Within r²SCAN, an Ag-on-Pd substitution (Ag_Pd) (site 2 of 3) in Y3Pd4 (R-3, rhombohedral) (1-in-16 replacement) is found to have a density of electronic states g(E) within roughly 0.4 eV on either side of the Fermi level of 0.526 states/eV per atom.